Computed values

Mo [Im-3m, #229], Mn_Mo-O_i pair, cell with 108 lattice sites, defect–defect distance 3.90 Å, 1 bridging host atom, O 6-fold coordinated to Mo by RPBE on rescaled r2SCAN geometries (remark: not checked against measurements; the functionals find different magnetic states) → binding energy of the complex (positive if association is favoured) 0.011 eV